Simulation summary

Q: What does PBE+D3(BJ) give for a nanosheet of NbMoS4 (Cm, #8) (1 layer)?
A: The energy of cleavage is 0.59 J/m².